Computed values

| compound | symmetry | system | method | calculated band gap [eV] |
|---|---|---|---|---|
| In5AlP6 | P-4m2 | pressurized to 6 GPa | DFT (PBEsol) | 1.3 |